Simulation summary

Within r2SCAN, an In atom (bonded to 5 O; 3.92 Å from the defect) at interstitial H (charge -1; as H on metal; nearest metals Zn at 1.6 Å, Zn at 1.7 Å, In at 3.2 Å, In at 3.2 Å and Ga at 3.3 Å) in amorphous InGaZnO4 (remark: not checked against measurements; a learned potential made the glass; usually not the lowest form at this charge; without the cell's charged background, about 0.2 eV higher per unit of positive charge; with the core hole its sign may differ) is found to have an initial-state In 1s binding energy relative to the average for indium in the defect-free film of 0.32 eV and an In 1s binding energy shift in the initial-state approximation, relative to the same atom without the defect of -0.08 eV.